First-principles data

beta-tin, mu star: 0.09
functional: linear response in PBEsol with spin-orbit coupling
electron-phonon coupling λ with spin-orbit coupling: 0.76